{"formula": "clean Mo(110) surface", "case": "surface Mo atom (bonded to 10 Mo, and to Br of the adsorbate; level with the adsorbate-free surface's top heavy atom; one of 6 alike) beside reacted Br2 (split into 2 × Br (on Mo)), θ = 0.89 nm⁻²", "xc": "RPBE ΔSCF on r2SCAN+rVV10 geometries", "remark": "other products may be lower", "core-level Mo 3d5/2 binding energy (from the Fermi level, calibrated to one measured line) [eV]": 227.70, "core-level Mo 3d5/2 binding-energy shift (relative to the substrate's own line) [eV]": -0.19}